DFT results

Within HSE06 on r2SCAN geometries, N on Si's site at the Frank partial of interstitial type in Si [Fd-3m] (Burgers vector 1/3⟨111⟩, line along ⟨110⟩, fault plane (111), core structure: 5/7 ring, with every atom fourfold, one defect per 15.4 Å of line) (remark: the same calculation in r2SCAN missed its lab check) is found to have a binding energy to the dislocation (positive if they attract, charge 0) of 2.47 eV and a binding energy to the dislocation (positive if they attract, charge +1) of 2.28 eV.